{"compound": "Si0.5Ge0.5(100)-(2×1), with one Cl on each dimer atom", "system": "etch step (*Ge)(*Si)(*SiCl)GeCl + Cl(g) → (*Si)(*SiCl)GeCl2 + *Ge• (Cl• breaking the Ge-Ge back bond), at a site where one Ge atom starts bonded to Cl at 2.16, Si at 2.41, Si at 2.47, Ge at 2.44 Å, 1.22 nm² cell", "method": "RPBE//r2SCAN+rVV10", "remark": "r2SCAN+rVV10 missed its lab check on barriers; its electronic state is in doubt; one random arrangement of the alloy; other bonds change too; semilocal DFT tends to lower or remove radicals' barriers; the saddle may be that of another motion; without the halogen atom's spin-orbit coupling", "ΔETS (relative to the separated reactants) [eV]": 0.04}
{"compound": "GaN in the NaCl (B1) structure containing 25% beryllium and 25% silicon on the metal sites", "system": "stress-free, one quasi-random Ga24Be12Si12N48 cell", "method": "PBEsol", "remark": "not checked against measurements", "lattice constant a [Å]": 4.113}
{"compound": "hexagonal lanthana", "space_group": "P-3m1, #164", "system": "(Hf_La–N_O) defect complex, charge 0, at a 4-fold site of O, C3v symmetry, local vibrational mode: the 2nd highest of 3, mainly a stretch of Hf-N", "method": "r2SCAN", "mode kinetic energy fraction on O at 2.80 Å from the defect N atom (higher value of 2 such neighbors)": 0.24, "normalized kinetic energy distribution (KED) weight in the mode for a neighboring O atom 2.81 Å away from the defect's N": 0.18, "KE(defect N)/KE(mode)": 0.17, "proportion of the vibrational mode's kinetic energy carried by an O neighbour 2.80 Å away from the N of the defect (lesser share of 2 such neighbours)": 0.17}
{"compound": "clean Ta(110)", "system": "ordered monolayer of the carboxylic acid C7H6O2 (R-COOH → RCOO* + ½ H2, R = phenyl)", "method": "r2SCAN+rVV10 on rev-vdW-DF2 geometries", "remark": "not checked against measurements; a small difference, which magnifies errors; at one density or more, a carboxylate has bent over, and binds through its carbon too", "differential reaction energy per molecule from 3.72 to 4.35 molecules/nm² (negative = favorable) [eV]": -3.6, "differential reaction energy per molecule from 4.35 to 5.21 molecules/nm² (negative = favorable) [eV]": -1.2}
{"compound": "amorphous In-Ga-Zn oxide (In:Ga:Zn = 5:1:6)", "system": "O atom (bonded to 2 In and 1 Ga; 3.93 Å from the defect) at an O vacancy with one H 2.7 Å away (charge -1; as H on metal; the missing O was bonded to 1 In, 1 Ga and 1 Zn; the metals nearest to the vacant site are Ga at 1.6 Å, Zn at 1.7 Å, In at 2.3 Å, Zn at 3.2 Å and Zn at 3.7 Å)", "method": "HSE06 on r2SCAN geometries", "remark": "such values missed their lab check; a learned potential made the glass; it may ionize in a larger cell; metals trap two of the electrons, and in HSE06 such forms are almost never as stable as charge +1", "¹⁷O NMR quadrupolar coupling parameter C_Q [MHz]": 4.95}
{"compound": "Pca2₁ Hf0.5Zr0.5O2 with 3.12% Sr on cation sites, compensated by vacancies on 1.56% of O sites", "system": "(111) film at -1% biaxial strain, one quasi-random Zr16Hf15SrO63 cell, uniform polarization reversal with oxygen crossing the cation planes, through Pbcm", "method": "LDA", "remark": "the same calculation in r2SCAN+rVV10 missed its lab check; real films switch at far lower fields", "theoretical intrinsic coercivity from the steepest slope of the polarization-reversal path, forward [MV/cm]": 19.1, "theoretical intrinsic coercivity from the steepest slope of the polarization-reversal path, backward [MV/cm]": 17.9}
{"compound": "GaN in the NaCl (B1) structure containing 8.33% lithium and 8.33% tantalum on the metal sites", "system": "stress-free, one quasi-random Ga40Li4Ta4N48 cell", "method": "HSE06 on r2SCAN+rVV10 geometries", "remark": "not checked against measurements", "VBM relative to wurtzite, aligned at the anions [eV]": -0.39, "conduction band minimum relative to that of the wurtzite phase, anion-aligned [eV]": 0.25}
{"compound": "amorphous In-Ga-O with In:Ga = 2:1", "system": "O atom (bonded to 2 In and 1 Ga; 2.99 Å from the defect) at an O vacancy (charge +2; the missing O was bonded to 4 In; nearest metals In at 2.3 Å, In at 2.4 Å, In at 2.5 Å, In at 2.8 Å and In at 3.0 Å)", "method": "r2SCAN", "remark": "not checked against measurements; a learned potential made the glass; without the cell's charged background, about 0.2 eV higher per unit of positive charge; with the core hole its sign may differ", "initial-state oxygen 1s core-electron binding energy minus its mean value in the film without defects [eV]": 0.06, "defect-induced initial-state shift in the O 1s binding energy of the same atom [eV]": 0.19}
{"compound": "amorphous 5:1:3 indium-gallium-zinc oxide", "system": "Ga atom (with a share of the trapped electrons; neighbours O at 1.88, 1.95 and 1.97 Å; nearest metal In at 2.64 Å; 4.63 Å from the defect) at interstitial H (charge -1; as a hydroxyl; nearest metals Zn at 2.6 Å, Zn at 2.6 Å, In at 2.6 Å, In at 2.6 Å and Ga at 2.7 Å)", "method": "r2SCAN ΔSCF", "remark": "not checked against measurements; a learned potential made the glass; metals trap two of the electrons, and in HSE06 such forms are almost never as stable as charge +1; includes a lasting rearrangement of the glass; without the cell's charged background, about 0.2 eV higher per unit of positive charge", "ΔBE(Ga 2p) relative to the Ga mean in the defect-free film [eV]": 0.03}
{"compound": "rhodium metal", "space_group": "Fm-3m, #225", "system": "Nb randomly substituted for Rh, 2.9 per 100 lattice sites, atoms at rest, averaged over directions", "method": "r2SCAN + Kubo-Greenwood on PBEsol geometries", "residual (zero-temperature) resistivity [μΩ cm]": 7.6, "residual resistivity per unit defect concentration [μΩ cm per % of sites]": 2.6}
{"compound": "Ti–O bond cleavage in Ti(OH)3-OTi(OH)3 (a cluster model of TiO2) by H2O2 in aqueous solution with the reagent's O–O bond left intact", "system": "3 further explicit waters, etchant at 1 mol/L, an alternative to the lowest path found, a path on which the metal first binds the new group", "method": "ωB97M-V/C-PCM//B3LYP-D4", "remark": "this method missed its lab check; the metal has fewer neighbors than in many solids, so may react far more easily than its film; the metal may hold too few waters; ωB97M-V's barriers on metals are below measured ones; forms with a further bridge, which can be much lower, were left out", "overall free-energy barrier ΔG‡ (25 °C, largest climb from the reactants or any earlier minimum) [kJ/mol]": 51.6}
{"compound": "pristine NiAl(110)", "system": "ordered monolayer of the amine C4H11N (R-NH2 → RNH2*, R = butyl), 3.46 molecules per nm², 2 per cell", "method": "r2SCAN+rVV10 on rev-vdW-DF2 geometries", "remark": "this kind of calculation missed its lab check; such changes were mostly too negative", "work function change upon coating [eV]": -2.60}